First-principles data

Al2TiTa [No. 123] by HSE → calculated electronic band gap 0.00 eV
double perovskite OsCoSr2O6 [No. 87], (100) slab, 8.2 Å slab by r²SCAN → mean distance to the closest neighbouring atom 2.012 Å, film thickness (nucleus to nucleus) 7.640 Å, closest atom–atom distance 1.732 Å
Mg2Cd4SeTe5 [Pmm2], neutral Te vacancy (site 3 of 5), 24-atom cell, from the pure elements by HSE (remark: doubtful: it includes the strain energy of another functional's geometry) → ΔEf 2.66 eV
Ru6TaTi [No. 123], Pd_{Ru} defect (next to 8 Ru and 4 Ti), site fraction 1/24 by SevenNet-0 (machine-learned potential) → substitutional energy -0.41 eV
Hg2MgSTe2 [No. 8], Se_{Te} defect (next to 3 Hg and 1 Mg), site fraction 1/12 by GGA-PBEsol → substitutional energy -0.27 eV
HgZn2SSe2 [I-4m2], (100) surface, 4.0 Å film by GGA-PBEsol → IP 5.29 eV
Ga3AsSb2 [No. 25] by HSE → calculated widest gap in the density of states around EF 0.607 eV, calculated energy separation between the highest filled and lowest empty states 0.607 eV
Pd2PtCo3 [No. 12] by MACE-MPA-0 (machine-learned potential) → average volume per atom 13.5 Å³ per atom
Zn7Ag2Ca3 [No. 12], Vac_{Ca}^{0} defect (20-fold site), 36 atoms per supercell, pure elements as reference by r²SCAN → ΔEf 2.43 eV
Ga2Sr3As4 [No. 15], Y_{Sr} defect (6-fold site), site fraction 1/12 by r²SCAN → substitutional energy 0.50 eV
alpha-Ta2C by optB86b-vdW+U → average DOS within approximately ±0.4 eV of the Fermi level 0.293 states/eV per atom
VY2PO8 [No. 119], F_{O} defect (next to 1 P), site fraction 1/24 by DD-r2SCANH (remark: doubtful) → calculated widest gap in the density of states around EF 3.267 eV
La3CoGa3Sn2 [P-62m], (10-10) surface, 12.8 Å film by r²SCAN → electron work function 3.04 eV
PtIr2, film with its surfaces parallel to the (010) planes, ≈12 Å thick, Ir → Co substitution at the outermost Ir sites by PBEsol+SOC → electron work function 5.19 eV
Ti5TaCo6 [Cmmm], (010) surface, 18.8 Å film by r2SCAN+rVV10 (remark: doubtful) → average DOS within approximately ±0.2 eV of the Fermi level 0.665 states/eV per atom, spin polarization around the Fermi energy 56.77 %, largest local magnetic moment (spin contribution) 1.432 μB
wurtzite InAs [No. 186], Pd_{In} defect, dopant: Pd, 5.56% by AM05 (remark: doubtful) → total spin moment ms of the cell 0.010 μB, largest local magnetic moment (spin contribution) 0.002 μB